We ran DFT-r2SCAN on tetragonal V2PdAuNi8 [P-4m2] and found that its ΔH_mix relative to VPdNi4 (F-43m) and VAuNi4 (F-43m) is -4.324 meV atom⁻¹.